Ca2LaGa3O8 [Pmc21], wavelength: 193, thickness: 2000, diameter: 80, bias: 5, gap: HSE06, bands: semilocal; AMSET (on r²SCAN's bands); electron mobility in the photodiode: 72.6 cm² V⁻¹ s⁻¹; hole drift mobility in the photodiode: 10.1 cm² V⁻¹ s⁻¹
Al$_2$CaC$_2$ [No. 164], wavelength: 405, thickness: 400, diameter: 20, bias: 0.8, gap: HSE06, bands: semilocal, shift: 0.2; AMSET (on r²SCAN's bands) (remark: with an input set by hand); electron mobility in the photodiode: 233.8 cm² V⁻¹ s⁻¹; hole drift mobility in the photodiode: 78.3 cm² V⁻¹ s⁻¹
RuAs4 [C2/c], wavelength: 980, thickness: 1000, diameter: 20, bias: 1, gap: HSE06, bands: hse06, shift: -0.28; AMSET (on HSE06's bands) (remark: with an input set by hand); electron mobility in the photodiode: 473.5 cm² V⁻¹ s⁻¹; hole drift mobility in the photodiode: 593.5 cm² V⁻¹ s⁻¹
Y$_3$CNS [No. 156], wavelength: 850, thickness: 600, diameter: 5, bias: 1.2, gap: HSE06, bands: hse06; AMSET (on HSE06's bands); electron mobility in the photodiode: 256.8 cm² V⁻¹ s⁻¹; hole drift mobility in the photodiode: 52.2 cm² V⁻¹ s⁻¹
Ca2Ga2O5 [Ima2], wavelength: 248, thickness: 2000, diameter: 80, bias: 5, gap: HSE06, bands: semilocal; AMSET (on r²SCAN's bands); electron mobility in the photodiode: 112.6 cm² V⁻¹ s⁻¹; hole drift mobility in the photodiode: 17.6 cm² V⁻¹ s⁻¹
Zn2GeO4 [R-3], wavelength: 266, thickness: 1200, diameter: 40, bias: 3, gap: HSE06, bands: semilocal; AMSET (on r²SCAN's bands); electron mobility in the photodiode: 77.0 cm² V⁻¹ s⁻¹; hole drift mobility in the photodiode: 1.5 cm² V⁻¹ s⁻¹
orthorhombic GaLaO$_3$ [No. 62], wavelength: 193, thickness: 2000, diameter: 50, bias: 3, gap: HSE06, bands: semilocal; AMSET (on r²SCAN's bands); electron mobility in the photodiode: 69.5 cm² V⁻¹ s⁻¹; hole drift mobility in the photodiode: 6.7 cm² V⁻¹ s⁻¹
In$_3$As$_2$P [No. 36], wavelength: 850, thickness: 1500, diameter: 30, bias: 3, gap: HSE06, bands: hse06, hole mobility: 200; AMSET (on HSE06's bands) (remark: with an input set by hand); electron mobility in the photodiode: 5480.5 cm² V⁻¹ s⁻¹
CuRbSe [No. 194], wavelength: 980, thickness: 1500, diameter: 20, bias: 2, gap: HSE06, bands: hse06; AMSET (on HSE06's bands); electron mobility in the photodiode: 165.5 cm² V⁻¹ s⁻¹; hole drift mobility in the photodiode: 40.1 cm² V⁻¹ s⁻¹
MgRb$_2$H$_4$ [No. 139], wavelength: 248, thickness: 2000, diameter: 50, bias: 3, gap: HSE06, bands: semilocal, shift: 0.27; AMSET (on r²SCAN's bands) (remark: with an input set by hand); electron mobility in the photodiode: 268.4 cm² V⁻¹ s⁻¹; hole drift mobility in the photodiode: 27.2 cm² V⁻¹ s⁻¹
KTmO2 [R-3m], wavelength: 213, thickness: 1200, diameter: 40, bias: 3, gap: HSE06, bands: semilocal, hole mobility: 2.5; AMSET (on r²SCAN's bands) (remark: with an input set by hand); electron mobility in the photodiode: 36.4 cm² V⁻¹ s⁻¹
ordered Sn$_{0.5}$Ge$_{0.5}$S [No. 26], wavelength: 670, thickness: 2500, diameter: 30, bias: 5, gap: HSE06, bands: semilocal; AMSET (on r²SCAN's bands); electron mobility in the photodiode: 82.6 cm² V⁻¹ s⁻¹; hole drift mobility in the photodiode: 61.6 cm² V⁻¹ s⁻¹